DFT results

hexagonal uranium ruthenium phosphide URu6P4 in P-6m2 was studied in r²SCAN, where its interband ε2 (0.5 eV) equals 44, its interband ε2 (0.75 eV) equals 34, its interband ε2 (1 eV) equals 34, its interband ε2 (1.25 eV) equals 36, its interband ε2 (1.5 eV) equals 29 and its interband ε2 (2 eV) equals 24.

Within r²SCAN, monoclinic HfZr2NiPd3As4 in Pm is found to have a states at the Fermi level per eV per atom of its element (Hf 5d) of 0.12, a states at the Fermi level per eV per atom of its element (Zr 4d) of 0.17, a states at the Fermi level per eV per atom of its element (Ni 3d) of 0.16, a states at the Fermi level per eV per atom of its element (Pd 4d) of 0.061, a states at the Fermi level per eV per atom of its element (As 4s) of 0.003 and a states at the Fermi level per eV per atom of its element (As 4p) of 0.066.

rhombohedral barium indium bromide BaIn2Br6 in R3 was studied in r2SCAN+rVV10, where its electron mass (in the ab plane) equals 0.77 m_e and its electron mass (along c) equals 0.47 m_e.

tetragonal bismuth chromium iridium oxide BiCrIrO6 in P4_2nm was studied in r2SCAN+U, where its plasma frequency equals 0.98 eV, its rms Fermi velocity equals 2.23 ×10⁵ m/s, its resistivity times mean free path equals 132 ×10⁻¹⁶ Ω m², its lowest plasma frequency equals 0.80 eV, its highest plasma frequency equals 1.05 eV and its resistivity times mean free path along best axis equals 108 ×10⁻¹⁶ Ω m².